compound  space group  case  method  remark  result  lab value
zinc copper rhodium oxide ZnCuRh4O8  F-43m, #216  -3.6% equibiaxial strain in (111), other strain components zero  PBE+U  -  density of states within about 0.4 eV of the Fermi level 0.381 states/eV per atom; energy relative to the unstrained cell 37.90 meV/atom; mean in-plane stress, positive in tension -15.62 GPa  -
ordered Ge0.5Si0.5O2  C2, #5  at 6 GPa  r2SCAN+D3(BJ)  doubtful  hole mass (harmonic mean over directions) 3.284 m_e  -
Cu2InAlO4  C2/m  +1.6% uniaxial strain along [010], other dimensions held  DFT-LDA  -  theoretical band gap 1.03 eV  -
ordered Zr0.5Ti0.5GeSi  F222, #22  +0.75% biaxial strain parallel to (001)  PET-OMat-S (machine-learned potential)  -  volume 16.6 Å³ per atom  -
Bi3SbSe2Te4  -  ultrathin sheet, strained +1.5% along both in-plane axes  GGA-PBEsol  doubtful  ionization potential 5.77 eV  -
antifluorite magnesium silicide  -  -  GGA-PBE  -  Poisson's ratio (Hill average) 0.172; longitudinal speed of sound in a polycrystal 7.649 km/s; transverse speed of sound in a polycrystal 4.813 km/s; elastic Debye temperature 567.8 K  Poisson's ratio 0.18, Debye temperature 450 K (300 K)
Ga2SeS  -  sheet  MACE-MPA-0 (machine-learned potential)  without LO-TO splitting  top optical phonon 301 cm⁻¹  -
PbSiGe2  P3m1  -3% biaxial strain in the (11-20) plane  MACE-MPA-0 (machine-learned potential)  -  volume 25.8 Å³ per atom  -
CaF2-type platinum dialuminide  -  -  MS2  -  density of states within about 0.2 eV of the Fermi level 0.388 states/eV per atom; mean Fermi velocity 10.12 10⁵ m/s  -
Na2Ba2H3F3  P-4m2  at 3 GPa  GGA-PBEsol  -  mean electron mass 1.00 electron masses  -
LiBS2 (lithium metathioborate)  I-42d, #122  -  GGA-PBE  -  density 2.281 g/cm³; mean distance to the nearest neighbour 2.064 Å; lattice constant a 5.370 Å; lattice constant c 8.266 Å; mean distance from the Li site to its 4 nearest neighbours 2.422 Å  -
Zr3GeSSe7  -  sheet  PW91  doubtful  ionization potential 5.86 eV  -
ordered CaHf0.5Zr0.5O3  P4/mmm, #123  -  GGA-PBEsol  -  mean electron mass 0.50 electron masses  -
MnFe2Ni3  C2/m  -1.5% biaxial strain in the (100) plane  GGA-PBEsol  -  longest distance from Fe to its first shell of neighbours 2.540 Å; strain normal to the (100) plane 1.443 %  -
ordered W0.5Mo0.5SeTe  P3m1, #156  -  rVV10  without LO-TO splitting  top optical phonon 317 cm⁻¹  -
ZrO2 (zirconium oxide)  P42/nmc, #137  at 6 GPa  r2SCAN meta-GGA  -  lowest optical phonon at the zone centre (negative if imaginary) 138.2 cm⁻¹; mean electronic relative permittivity 5.106; long-wavelength refractive index (mean over directions) 2.260; birefringence (extraordinary less ordinary index) -0.108  ZrO2 (baddeleyite, P21/c) at ambient pressure: size of the birefringence 0.07 (greatest minus least index); ZrO2 (tetragonal, P42/nmc): refractive index 2.05 (film, visible region, approximate); ZrO2 (tetragonal, P42/nmc) at ambient pressure: electronic permittivity 4.9 (orientation average)
Ga6PAs3Sb2  Pmm2  -  PBEsol+D3  -  theoretical band gap 0.28 eV  -
ordered Cs0.5K0.5GeCl3  P4/mmm, #123  at 1.5 GPa  GGA-PBEsol  -  volume 26.4 Å³ per atom  -
InB2As3  P-3m1  at 4.5 GPa  r2SCAN meta-GGA  -  theoretical band gap 0.00 eV  -
gallium aluminum arsenide Ga5AlAs6  Cm, #8  -  revPBE+D3  -  mean electron mass 0.04 electron masses  -
hexagonal tungsten mononitride  P-6m2, #187  -  WC+SOC  -  density of states within about 0.2 eV of the Fermi level 0.522 states/eV per atom; mean Fermi velocity 6.697 10⁵ m/s  -
intermetallic Fe3CoNi2  C2/m, #12  -  r2SCAN meta-GGA  -  density of states within about 0.2 eV of the Fermi level 0.823 states/eV per atom; spin polarisation near the Fermi level -67.26 %; largest spin moment on one atom 2.920 μB  -
intermetallic Cu2NiSn  Amm2, #38  +2.25% uniaxial deformation along [100], cell otherwise fixed  GGA-PBEsol  -  density of states within about 0.2 eV of the Fermi level 0.434 states/eV per atom; energy relative to the unstrained cell 4.783 meV/atom; uniaxial stress, positive in tension 5.183 GPa  -
MgCo2O4 (magnesium cobaltite)  Pmmn, #59  -2.4% biaxial strain parallel to (100)  r2SCAN meta-GGA  doubtful  hole mass (harmonic mean over directions) 3.255 m_e  -